Computed values

[ωB97M-V//ωB97X-D3(BJ)] gaseous MoF5(NHtBu), name: (tert-butylamido)pentafluoromolybdenum: weight of Mo-centered 4d orbitals in the relaxed anion's excess-electron orbital = 68 %, weight of F-centered 2p orbitals in the relaxed anion's excess-electron orbital = 24 %, contribution from outside the free atoms' occupied shells to the extra electron's orbital in the optimised anion = 6 %, root-mean-square orbital radius r_rms of the excess electron (relaxed anion) = 1.4 Å
[RPBE//rev-vdW-DF2] reaction IrF(a) → Ir(a) + F(a) on IrAl(110) with a mixed Al/Ir termination (remark: this method puts whole depositions too far uphill): ΔEr (each adsorbed species calculated separately) = 0.25 eV
[HSE06] anion-substituted WZ Al0.67Sc0.33N ([P] = 4.17% of anions), stress-free, one quasi-random Al32Sc16P2N46 cell (remark: the same calculation in r2SCAN+rVV10 missed its lab check): ε∞ (E ⊥ c) = 4.92, electronic dielectric constant along [0001] = 5.24
[LDA] wurtzite GaN with In on 33.3% of the cation sites, (0001) film at 0% biaxial strain, one quasi-random Ga32In16N48 cell (remark: the same calculation in HSE06 missed its lab check): computed band gap (counting any defect levels) = 1.08 eV
[ωB97M-V//ωB97X-D3(BJ) (ωB97X-V for some structures)] gas-phase reaction MoOF4 + SiH3OH → Mo(OSiH3)(OH)F4, second reactant: a molecular model of a lone silanol, in its smallest model; surface modeled: silica (remark: not checked against measurements): 298 K activation enthalpy for the singlet channel measured from the separated-reactant asymptote = 90.9 kJ mol⁻¹
[rev-vdW-DF2] Pt_Si defect 2.5 Å beneath the Ni/Si-terminated (111) surface of NiSi, axes b < a < c (remark: this method missed its lab check on pure metals): E_sub (Pt replacing Si, solid Pt and Si as references) = 1.10 eV, ΔE_seg (this site minus the equivalent site at 4.9 Å depth) = -0.30 eV
[HSE06 on r2SCAN geometries] amorphous Ga-Zn oxide (Ga:Zn = 2:1), Zn atom (neighbours O at 1.82 and 1.92 Å; H at 1.58 Å; nearest metal Zn at 2.78 Å; 1.58 Å from the defect) at interstitial H (charge -1; as H on metal; nearest metals Zn at 1.6 Å, Zn at 1.7 Å, Zn at 2.4 Å, Zn at 2.8 Å and Ga at 3.5 Å) (remark: such values missed their lab check; a learned potential made the glass; usually not the lowest form at this charge; includes a lasting rearrangement of the glass): ⁶⁷Zn NMR quadrupolar coupling parameter C_Q = 57.8 MHz, quadrupole asymmetry parameter η = 0.46
[LAK on r2SCAN geometries] amorphous InGaZnO4, O atom (bonded to 2 In and 2 Ga; 2.58 Å from the defect) at an O vacancy holding one H (charge +1; as H on metal; the missing O was bonded to 1 In, 1 Ga and 1 Zn; nearest metals Ga at 2.0 Å, In at 2.3 Å, Zn at 2.5 Å, Ga at 2.8 Å and Ga at 3.2 Å) (remark: such values missed their lab check; a learned potential made the glass): ¹⁷O C_Q = 2.80 MHz